{"compound": "bixbyite yttria", "system": "F incorporated on the O sublattice complexed with Ge incorporated on the Y sublattice, S = 1/2 center of charge -1 and roughly C1 symmetry, on the Y site coordinated by 6 O at 2.28 Å on average", "method": "r2SCAN on HSE06 geometries", "total fluorine spin population [electrons]": 0.00, "total germanium spin population [electrons]": 0.53, "total oxygen spin population [electrons]": 0.30, "total yttrium spin population [electrons]": 0.17}
{"compound": "tetragonal HfSiO4 (hafnium silicate)", "space_group": "I41/amd", "system": "F incorporated on the O sublattice complexed with a Hf monovacancy, 0 charge state, S = 1/2, symmetry close to C1", "method": "PBEsol on HSE06 geometries", "remark": "this charge is never the stable one", "total fluorine spin population [electrons]": 0.00, "total hafnium spin population [electrons]": -0.01, "total oxygen spin population [electrons]": 1.02, "total silicon spin population [electrons]": -0.01}